First-principles data

Compound  Space group  Method  Result
Rb2Ni3Te4  Fmmm  r2SCAN+rVV10  mean Rb Bader volume 28.5 Å^3; mean Ni Bader volume 16.8 Å^3; mean Te Bader volume 37.2 Å^3
Sr3Ir4Zn4  I-43m  DFT (r2SCAN)  mean Sr Bader volume 19.8 Å^3; mean Ir Bader volume 24.8 Å^3; mean Zn Bader volume 18.8 Å^3
C18H16CoN14O2  P-1  r2SCAN+rVV10  mean Co Bader volume 9.0 Å^3; mean C Bader volume 8.9 Å^3; mean O Bader volume 17.6 Å^3; mean N Bader volume 15.2 Å^3; mean H Bader volume 4.6 Å^3
Ba2Pd5Ga3  Ibam  DFT (r2SCAN)  mean Ba Bader volume 24.7 Å^3; mean Pd Bader volume 22.5 Å^3; mean Ga Bader volume 16.7 Å^3
Ag2CdF6  P-1  DFT (r2SCAN)  mean Ag Bader volume 15.1 Å^3; mean Cd Bader volume 14.0 Å^3; mean F Bader volume 12.9 Å^3
C18H12N2O2  P-1  r2SCAN+rVV10  mean C Bader volume 10.0 Å^3; mean H Bader volume 5.9 Å^3; mean O Bader volume 16.6 Å^3; mean N Bader volume 12.9 Å^3
Cs3As2Br6Cl3  P-3m1  r2SCAN+rVV10  mean Cs Bader volume 36.6 Å^3; mean As Bader volume 15.5 Å^3; mean Br Bader volume 36.0 Å^3; mean Cl Bader volume 30.0 Å^3
Y2Ir3CuP4  P-4m2  DFT (r2SCAN)  mean Y Bader volume 14.4 Å^3; mean Ir Bader volume 19.5 Å^3; mean Cu Bader volume 12.3 Å^3; mean P Bader volume 15.3 Å^3
Ca3NiCu8  R-3m  DFT (r2SCAN)  mean Ca Bader volume 13.2 Å^3; mean Ni Bader volume 17.9 Å^3; mean Cu Bader volume 16.1 Å^3
Th2Cu4GaSi3  P-4m2  DFT (r2SCAN)  mean Th Bader volume 21.6 Å^3; mean Cu Bader volume 14.2 Å^3; mean Ga Bader volume 15.6 Å^3; mean Si Bader volume 17.3 Å^3
NaGaHfBr6  P-31c  r2SCAN+rVV10  mean Na Bader volume 9.3 Å^3; mean Ga Bader volume 23.9 Å^3; mean Hf Bader volume 12.6 Å^3; mean Br Bader volume 38.8 Å^3
La4CSe2S  P2/m  r2SCAN+rVV10  mean La Bader volume 22.6 Å^3; mean C Bader volume 22.6 Å^3; mean Se Bader volume 32.6 Å^3; mean S Bader volume 27.5 Å^3
ZrZn16  Cmcm  DFT (r2SCAN)  mean Zr Bader volume 14.5 Å^3; mean Zn Bader volume 14.9 Å^3
CoNi2AuAl4  R-3m  DFT (r2SCAN)  mean Co Bader volume 18.7 Å^3; mean Ni Bader volume 17.0 Å^3; mean Au Bader volume 25.8 Å^3; mean Al Bader volume 6.0 Å^3
Ag7Al  P4/mmm  DFT (r2SCAN)  mean Ag Bader volume 17.7 Å^3; mean Al Bader volume 11.9 Å^3
TbRuAsO  P4/nmm  DFT (r2SCAN)  mean Tb Bader volume 14.9 Å^3; mean Ru Bader volume 17.7 Å^3; mean As Bader volume 20.4 Å^3; mean O Bader volume 12.6 Å^3
CaFeIrC2  Cm  DFT (r2SCAN)  mean Ca Bader volume 13.4 Å^3; mean Fe Bader volume 10.4 Å^3; mean Ir Bader volume 17.4 Å^3; mean C Bader volume 13.1 Å^3
Sr2Zn17  R-3m  DFT (r2SCAN)  mean Sr Bader volume 18.2 Å^3; mean Zn Bader volume 16.3 Å^3
Zr2Al3Si2  C2/m  DFT (r2SCAN)  mean Zr Bader volume 15.2 Å^3; mean Al Bader volume 13.4 Å^3; mean Si Bader volume 23.1 Å^3
FeCo5Ge3  P6_3/mcm  DFT (r2SCAN)  mean Fe Bader volume 10.4 Å^3; mean Co Bader volume 11.0 Å^3; mean Ge Bader volume 13.2 Å^3
RhAuZn2  I4/mmm  DFT (r2SCAN)  mean Rh Bader volume 16.8 Å^3; mean Au Bader volume 18.7 Å^3; mean Zn Bader volume 10.8 Å^3
Pb3ZrF10  Cmcm  DFT (r2SCAN)  mean Pb Bader volume 20.3 Å^3; mean Zr Bader volume 9.3 Å^3; mean F Bader volume 13.2 Å^3
Zr3ZnIn  P21/m  DFT (r2SCAN)  mean Zr Bader volume 19.1 Å^3; mean Zn Bader volume 20.7 Å^3; mean In Bader volume 26.8 Å^3
Ba6AgN3  P2_1/m  r2SCAN+rVV10  mean Ag Bader volume 43.5 Å^3; mean Ba Bader volume 35.6 Å^3; mean N Bader volume 20.5 Å^3
SrCa2CdBr8  P2/m  r2SCAN+rVV10  mean Sr Bader volume 19.4 Å^3; mean Ca Bader volume 13.9 Å^3; mean Cd Bader volume 17.2 Å^3; mean Br Bader volume 40.1 Å^3
LaPdSn3  Pmn2_1  DFT (r2SCAN)  mean La Bader volume 24.0 Å^3; mean Pd Bader volume 22.8 Å^3; mean Sn Bader volume 27.7 Å^3
KBi4S6  Cmcm  r2SCAN+rVV10  mean K Bader volume 20.4 Å^3; mean Bi Bader volume 23.4 Å^3; mean S Bader volume 29.3 Å^3
Zr5Cu4Al  P4/mmm  DFT (r2SCAN)  mean Zr Bader volume 16.2 Å^3; mean Cu Bader volume 18.6 Å^3; mean Al Bader volume 21.7 Å^3
RuMo2Te4  P1  r2SCAN+rVV10  mean Ru Bader volume 16.1 Å^3; mean Mo Bader volume 14.8 Å^3; mean Te Bader volume 32.7 Å^3
Sc4NbN5  Immm  DFT (r2SCAN)  mean Sc Bader volume 8.6 Å^3; mean Nb Bader volume 11.3 Å^3; mean N Bader volume 13.1 Å^3
Sc2MgNb  Cmmm  DFT (r2SCAN)  mean Sc Bader volume 15.3 Å^3; mean Mg Bader volume 26.5 Å^3; mean Nb Bader volume 30.7 Å^3
Pd7AuSb2  I4/mmm  DFT (r2SCAN)  mean Pd Bader volume 17.5 Å^3; mean Au Bader volume 17.9 Å^3; mean Sb Bader volume 18.6 Å^3